Computed values

Crystal  Space group  Case  Theory  Remark  Substitution energy [eV]
Hf1 S4 Se4 Zr3  P3  As substituting for S (next to 1 Hf and 2 Zr), 1 in 12  DFT-LDA  doubtful: it includes the strain energy of another functional's geometry  2.44
Hf1 Nb2 O8 Ti1  Pm  F substituting for O (site 1 of 8), 1 in 16  HSE  -  1.02
Cu1 Ir7  Fm-3m  Au substituting for Cu, 1 in 4  BLYP  doubtful: it includes the strain energy of another functional's geometry  1.29
Al3 Ga2 In2 Sb7  P1  As substituting for Sb (site 3 of 7), 1 in 14  GGA-PBEsol  -  -0.25